rev-vdW-DF2 run on bare Si(001)-2×1, band of the rock of SiH2 bonded to Cl and Ge (one mode per cell) at the reacting site after the step SiH3Cl(g) → SiH2Cl* + H* (at neighbouring atoms of two dimers in one row (bare Si and bare Ge)), 2.4 nm² surface cell (remark: not checked against measurements; the product may have lower forms) finished: infrared intensity per cell for polarization perpendicular to the surface = 0.0 km/mol
rev-vdW-DF2 run on low-cristobalite SiO₂(101) (single-silanol coverage: 4.9 nm⁻²), band of the Si-O stretch of OH bonded to Si (mixed with the bend of OH bonded to Si; motion of the slab's own bonds; the lower in wavenumber of 2 such; 2 modes per cell) at the reacting site before the step O-H* + Ir(MeCp)(chd) → O-Ir(chd)* + MeCpH (chd = 1,3-cyclohexadiene), 1.6 nm² surface cell (remark: not checked against measurements) finished: infrared intensity per cell for polarization perpendicular to the surface = 200 km/mol
r2SCAN+rVV10 run on hydroxylated (1̄11)-oriented monoclinic ZrO₂ surface with 4.5 × 10¹⁴ bridging OH/cm², band of the Hf-Cl stretch of Cl bonded to Hf (one mode per cell) at the reacting site after the step O-HfCl3* + H2O → O-HfCl2(OH)* + HCl (earlier: HfCl4 binds at O-H and loses Cl as HCl), 1.3 nm² surface cell (remark: not checked against measurements; the product may have lower forms; less sure, as it couples to atoms that were held) finished: infrared intensity per cell for polarization perpendicular to the surface = 13 km/mol
DFT (PBEsol) run on amorphous InGaZnO4 with 6.9 OH per nm², band of the O-H stretch of OH bonded to two Zn (one mode per cell) at the reacting site before the step O-H* + O-ZnEt* → (O)2Zn* + C2H6 (earlier: ZnEt2 binds at O-H and loses Et as C2H6), 1.2 nm² cell (remark: not checked against measurements; one small patch, and a learned potential made the glass; rough, from few k-points) finished: integrated IR absorption intensity per cell, summed over both in-plane polarisations = 84 km/mol